HSE predicts that Ti6BSi2 [P-62m, hexagonal] has a calculated E_gap of 0.0 eV.
r²SCAN predicts that Cs2HfCl4Br2 [C2/m] (+3% biaxial strain in the (100) plane) has an E_strain of 3.700 meV per atom and a mean biaxial stress (tension positive) of 0.515 GPa.